Task: estimate the r2SCAN result for hexagonal Nb6FeAl2 (P-62m).
Answer: density 7.304 g/cm³, mean distance to the nearest neighbour 2.625 Å, lattice constant a 7.285 Å, lattice constant c 3.300 Å and mean distance from the Al site to its 9 nearest neighbours 2.759 Å

Q: What does r2SCAN give for rhombohedral Cd3Be2Se4Te (R3m)?
A: The density is 5.261 g/cm³, the mean distance to the nearest neighbour is 2.472 Å, the lattice constant a is 4.099 Å, the lattice constant c is 51.98 Å and the mean distance from the Be site to its 4 nearest neighbours is 2.416 Å.

Q: What does r2SCAN give for monoclinic Cd3Se2Te (P2/m)?
A: The density is 6.911 g/cm³, the mean distance to the nearest neighbour is 2.848 Å, the lattice constant a is 7.164 Å, the lattice constant b is 4.113 Å, the lattice constant c is 10.16 Å and the β of the conventional cell is 90.19 °.

Task: estimate the HSE06+D3 result for C10H6O2 (P-1).
Answer: density 1.437 g/cm³, mean distance to the nearest neighbour 1.178 Å, lattice constant a 5.819 Å, lattice constant b 7.362 Å, lattice constant c 8.965 Å and mean distance from the O site to its 2 nearest neighbours 1.367 Å

Task: estimate the HSE06+D3 result for As2SeOBr2 (Pm).
Answer: density 4.414 g/cm³, mean distance to the nearest neighbour 2.254 Å, lattice constant a 5.423 Å, lattice constant b 3.664 Å, lattice constant c 7.725 Å and β of the conventional cell 97.43 °

Q: What does r2SCAN give for cubic Pt3ZrO (Pm-3m)?
A: The density is 14.54 g/cm³, the mean distance to the nearest neighbour is 2.324 Å, the lattice constant a is 4.292 Å and the mean distance from the Pt site to its 2 nearest neighbours is 2.146 Å.

Task: estimate the r2SCAN result for orthorhombic Zr3Ta3Ir2 (Pmm2).
Answer: density 13.70 g/cm³, mean distance to the nearest neighbour 2.680 Å, lattice constant a 5.248 Å, lattice constant b 5.254 Å, lattice constant c 5.279 Å and mean distance from the Ta site to its 14 nearest neighbours 3.053 Å

Task: estimate the r2SCAN result for Hf2Nb2B3 (C2/m).
Answer: density 9.280 g/cm³, mean distance to the nearest neighbour 2.282 Å, lattice constant a 10.91 Å, lattice constant b 3.398 Å, lattice constant c 5.669 Å and β of the conventional cell 101.8 °